First-principles data

When missing O atom near the interface of amorphous Al2O3 with amorphous SiO2 (layer: amorphous SiO2, distance from interface 2: 0.1 Å, bonded atoms: 1 Al + 1 Si) is calculated with HSE06 hybrid DFT (remark: one site in one model; a metastable level; a nearby site is lower; a lower state of another sort isn't counted; includes a wider rearrangement of the stack; not converged with the cell's size; this method missed its lab check), the (+2/+1) charge transition level above the a-Al2O3 VBM is 1.98 eV, the conduction band minimum of amorphous Al2O3 minus the (+2/+1) charge transition level is 3.45 eV, the (+2/+1) charge transition level above the a-SiO2 VBM is 2.47 eV and the conduction band minimum of amorphous SiO2 minus the (+2/+1) charge transition level is 5.01 eV.